rev-vdW-DF2//r2SCAN+rVV10 run on H-terminated Si(001)-(2×1) except at the reaction site, reaction SbCl3(g) → SbCl2* + Cl* (dissociative adsorption) at the two atoms of one dimer (bare Si and bare Si), in-plane supercell area 2.36 nm² (remark: not checked against measurements) finished: adsorption energy before reaction (negative if bound) = -0.53 eV, reaction energy (from the separated reactants to the product) = -2.69 eV
RPBE//r2SCAN+rVV10 run on amorphous SiO2 with 4.1 × 10¹⁴ OH groups/cm², reaction O-H* + SiH3Me → O-SiH2Me* + H2 (first ligand exchange), A_cell = 1.45 nm² (remark: not checked against measurements; one patch of a glass that a learned potential made) finished: adsorption energy before reaction (negative if bound) = 0.12 eV, reaction energy (from the separated reactants to the separated products) = -0.52 eV, reaction energy (from the separated reactants to the separated products, at the best site found) = -0.69 eV, reaction energy (from the separated reactants to the adsorbed products, before desorption) = -0.50 eV, desorption energy of the gaseous product = -0.02 eV
ωB97M-V//r2SCAN+rVV10 with a CCSD(T) cluster correction run on Si(001)-(2×1)-Cl surface, reaction GeCl2(g) + Cl* → GeCl3* (insertion in a surface bond) at a surface Ge atom next to Ge, in-plane supercell area 2.36 nm² (remark: not checked against measurements) finished: adsorption energy before reaction (negative if bound) = -0.38 eV, reaction energy (from the separated reactants to the product) = -0.77 eV